First-principles data

Q: What does DFT (PBEsol) give for TaNb3Co8Al4 (space group Pm-3m, cubic)?
A: The density is 8.444 g cm⁻³, the mean nearest-neighbor separation is 2.548 angstrom, the lattice constant a is 5.890 angstrom and the ⟨d⟩ from the Ta site to its 8 NNs is 2.546 angstrom.

Task: estimate the r2SCAN+rVV10 result for copper monoxide (CuO) (space group Cmce, orthorhombic) (initial space group Cmc21).
Answer: density 6.641 g cm⁻³, mean nearest-neighbor separation 1.961 angstrom, lattice constant a 3.913 angstrom, length of lattice vector b 5.190 angstrom, c 7.835 angstrom and shortest Cu nearest-neighbor distance 1.961 angstrom
When CuO (monoclinic, C2/c) is measured, the density is 6.45 g/cm³ (293 K).

Q: What does r2SCAN meta-GGA give for PbCdTeSe (space group P4/mmm, tetragonal)?
A: The density is 7.482 g cm⁻³, the mean nearest-neighbor separation is 2.999 angstrom, the lattice constant a is 4.412 angstrom, the c is 5.998 angstrom and the ⟨d⟩ from the Pb site to its 6 NNs is 3.080 angstrom.

Q: What does DFT (PBEsol) give for Cu4Ga4SeSTe6 (space group Pm, monoclinic)?
A: The density is 6.917 g cm⁻³, the mean nearest-neighbor separation is 2.575 angstrom, the lattice constant a is 6.980 angstrom, the length of lattice vector b is 3.830 angstrom, the c is 12.77 angstrom and the conventional-cell β is 97.56 °.